Simulation summary

According to PET-MAD-S 1.6 (machine-learned potential), Nb2PdPt5 (C222) has a bulk modulus B of 209 GPa.